Calculated properties

Task: estimate the DFT-PBEsol result for diffusion of the pair of substitutional Ti and a vacancy on Al sites along the Σ5 (310)[001] symmetric tilt grain boundary in L12 Al3Sc (remark: not checked against measurements; not relaxed in its magnetic state).
Answer: point-defect segregation energy from bulk Al3Sc (negative if exothermic) -2.42 eV